Computed values

When the (110) surface of Ta5WRu4 [P4/mmm] (9.0 Å film) is calculated with r2SCAN+D3(BJ), the theoretical band gap is 0.00 eV. When V_Se^{×} (next to 4 Pb and 2 Sn) in SnPbSe2 [P-1] (supercell size: 32 atoms) is calculated with DFT-r2SCAN, the theoretical widest gap near the Fermi level is 0.223 eV and the theoretical gap between filled and empty levels is 0.223 eV. We ran rVV10 on Sb substituting for Ti in W2TiMoTe8 [Pmm2] (1 in 4) and found that its substitution energy is 2.92 eV. We ran DFT-HSE06 on Ge4P5N3 [R3] and found that its theoretical band gap is 0.00 eV. We ran BLYP on PtMnBaO6(11-20) surface [P312] (film thickness 10.2 Å) (remark: doubtful: it includes the strain energy of another functional's geometry) and found that its surface energy is 0.66 J/m². We ran DFT-PBEsol on GaLa3Si(0 1 0) surface [P21/m] (film thickness 4.9 Å) and found that its surface energy is 0.93 J/m². We ran DFT-r2SCAN on the (001) surface of PtPd4Cu4 [I4/mmm] (7.4 Å film) and found that its surface energy is 1.75 J/m². When Ni5PdFe4(1 1 0) surface [Pmmm] (film thickness 6.1 Å) is calculated with DFT (LDA), the density of states within about 0.2 eV of the Fermi level is 0.975 states/eV per atom, the spin polarisation near the Fermi level is -69.90 % and the largest spin moment on one atom is 2.837 μB.